First-principles data

Lu₃YAl₄O₁₂ (Pm) was studied in r2SCAN meta-GGA, where its net magnetic moment equals 0.00 μB/atom.

Within r2SCAN meta-GGA, BaMnAsF (P4/nmm) is found to have a net magnetic moment of 0.00 μB/atom.

Hg3CdCl4 (C2/m) was studied in r²SCAN+D4, where its net magnetic moment equals 0.00 μB/atom.

Fe₂Co₃RuSi₂ (P4̄m2) was studied in r²SCAN+rVV10, where its net magnetic moment equals 1.37 μB/atom.

Within r2SCAN meta-GGA, ScAlSi₂O₇ (C2) is found to have a net magnetic moment of 0.00 μB/atom.

KBCl₄ (Pmn2₁) was studied in DFT (PBE), where its net magnetic moment equals 0.00 μB/atom.

Within DFT (PBE), LaPdIn (P6̄2m) is found to have a net magnetic moment of 0.00 μB/atom.

PbFeU₆O₁₆ (Fm3̄m) was studied in r²SCAN+U+rVV10 (remark: the magnetic order is undecided), where its net magnetic moment equals 0.17 μB/atom.

Cs₂SiCl₆ (Fm3̄m) was studied in r²SCAN+rVV10, where its net magnetic moment equals 0.00 μB/atom.

LaCu3Mn4O12 (Im-3) was studied in DFT (PBE), where its net magnetic moment equals 0.50 μB/atom.

NaLiSO₄ (I4̄) was studied in HSE06 hybrid DFT, where its net magnetic moment equals 0.00 μB/atom.

Within r2SCAN meta-GGA, CsAu₃P₆ (P2/m) is found to have a net magnetic moment of 0.00 μB/atom.

IrIBr2 (C2/m) was studied in r²SCAN+rVV10, where its net magnetic moment equals 0.00 μB/atom.

Within r²SCAN+U, Cs₂CrF₆ (Fm3̄m) (remark: the magnetic order is undecided) is found to have a net magnetic moment of 0.22 μB/atom.

LiCa₂Tl (Fm3̄m) was studied in r2SCAN meta-GGA, where its net magnetic moment equals 0.00 μB/atom.

Within r2SCAN meta-GGA, CuInP2Se6 (P31c) is found to have a net magnetic moment of 0.00 μB/atom.

Within DFT (PBE), CaIn₂As₂ (P6₃/mmc) is found to have a net magnetic moment of 0.00 μB/atom.

RbBiIn₂O₆ (P6₃/m) was studied in r2SCAN meta-GGA, where its net magnetic moment equals 0.00 μB/atom.

Within DFT (PBE), Pb₂YSbO₆ (C2/c) is found to have a net magnetic moment of 0.00 μB/atom.

HfVSi (P4/nmm) was studied in r2SCAN meta-GGA, where its net magnetic moment equals 0.00 μB/atom.

orthorhombic Ca₂Si (Pnma) was studied in r2SCAN meta-GGA, where its net magnetic moment equals 0.00 μB/atom.

Within DFT (PBE), Na₃TaSe₄ (I4̄3m) is found to have a net magnetic moment of 0.00 μB/atom.

Within r2SCAN meta-GGA, cubic MnZrF₆ is found to have a net magnetic moment of 0.00 μB/atom.

Within r2SCAN meta-GGA, ThIrAl₂Si (I4mm) is found to have a net magnetic moment of 0.00 μB/atom.

Pd₂RhTe₂ (P3̄m1) was studied in r²SCAN+rVV10, where its net magnetic moment equals 0.00 μB/atom.

Cs₂CuF₄ (P2₁/c) was studied in r²SCAN+rVV10, where its net magnetic moment equals 0.00 μB/atom.

Co₃GaSnS₂ (R3̄m) was studied in DFT (PBE), where its net magnetic moment equals 0.00 μB/atom.

Within r2SCAN meta-GGA, Mn₃Ni₆Zn₄Sb₇ (R3) is found to have a net magnetic moment of 0.62 μB/atom.

Within r²SCANh, LiInS₂ (Cm) is found to have a net magnetic moment of 0.00 μB/atom.

Within r2SCAN meta-GGA, Hf2TiB6 (P6/mmm) is found to have a net magnetic moment of 0.00 μB/atom.

CeRh₃ (Pm3̄m) was studied in DFT (PBE), where its net magnetic moment equals 0.00 μB/atom.

Rb₃LiPb₂O₆ (C2/m) was studied in r²SCAN+rVV10, where its net magnetic moment equals 0.00 μB/atom.